DFT results

[transition-state theory on rev-vdW-DF2//r²SCAN+rVV10] native oxide of molybdenum, modeled as amorphous MoO3 with 4.1 OH per nm², MoCl5 adsorbed on a full inhibitor layer of pyridine (bound by pyridine → C5H4N* + H*; 2.0 per nm²), in-plane cell area 1.46 nm², pressure of the gas 10 Pa (remark: not checked against measurements; its electronic state is in doubt; one patch of a glass that a learned potential made; with estimated vibrations): base-10 logarithm of the equilibrium fractional coverage of the intact adsorbate at 400 °C, without reactions = -0.2
[transition-state theory on HSE06-D3(BJ)//r²SCAN+rVV10] amorphous SiO2 surface with an OH density of 4.1 nm⁻², H2O adsorbed on a full inhibitor layer of butyltrihydroxysilane (bound by Si(nBu)(OH)3 + H* → SiC4H11O2* + H2O; 2.8 per nm²), 1.45 nm² periodic slab model (remark: r2SCAN+rVV10 missed its lab check on layers' densities and losses; one patch of a glass that a learned potential made; the slab has a lower form): activation energy for molecular desorption from the Arrhenius equation at 250 °C = 0.64 eV, log10(k_des/s⁻¹) for molecular desorption at 150 °C = 8.4, log10(k_des/s⁻¹) for molecular desorption at 250 °C = 9.8, log10(k_des/s⁻¹) for molecular desorption at 350 °C = 10.8, log10(k_des/s⁻¹) for molecular desorption at 450 °C = 11.5